crystal	case	theory	remark	net number of Ru atoms deposited per unit area per cycle at 200 °C [atoms/nm²]
thermal ALD of Ru on Ru(10-15) from Ru(EtCp)2, then H2O	doses: 10 Pa for 2 s then 100 Pa for 10 s, with 5 s purges	a mean-field microkinetic model on rev-vdW-DF2 (worse than guessing on published processes)	this model missed its lab check; every site acts as a step edge in the model; the precursor already loosens a ligand as it lands; the model has no sink for the precursor's carbon, so any that stays limits growth; no growth of Ru, with solid RuO2 favoured; that may be false, as this functional puts deposition too far uphill	0.00